Calculated properties

| formula | symmetry | method | result |
|---|---|---|---|
| AlRuZrSc | P4mm, No. 99 | DFT-r2SCAN | shear modulus 65.4 GPa; Young's modulus 167 GPa; Poisson ratio 0.28; density 6.08 g/cm³; hydrostatic bulk modulus 123 GPa; universal anisotropy index 0.98 |
| ordered Hf₀.₅Zr₀.₅CuGa | P-6m2, No. 187 | DFT-r2SCAN | interband ε2 (3 eV) 11; interband ε2 (5 eV) 12 |
| Ga₂InLa₃ | P4/mmm, No. 123 | DFT-r2SCAN | colour CIELAB (L*) 83; colour CIELAB (a*) -5; colour CIELAB (b*) 1; colour CIELAB (C*) 5 |
| YPtGe | Pnma | DFT-r2SCAN | electrons per atom (filled shells, Y 4d) 2.0; band centre from the Fermi level (filled shells, Y 4d) -2.85 eV; electrons per atom (filled shells, Pt 5d) 8.9; band centre from the Fermi level (filled shells, Pt 5d) -3.74 eV; electrons per atom (filled shells, Ge 4s) 1.4; band centre from the Fermi level (filled shells, Ge 4s) -9.14 eV |